Computed values

DFT-r2SCAN gives a sheet of Nb2MoWSe8 (remark: doubtful: the cells may differ in a second way, such as a distortion that only some of them made, so their differences needn't come from the stated change) an alloy formation energy referenced to the corresponding NbWSe4 and NbMoSe4 sheets of -2.610 meV/atom.